Computed values

Ag3Cu2Al3 in No. 156, neutral aluminum-site vacancy (VAl) (next to 6 Ag and 6 Al), 32-site supercell by HSE06 -> density of states N(E) averaged over approximately E_F ± 0.4 eV 0.247 states/eV per atom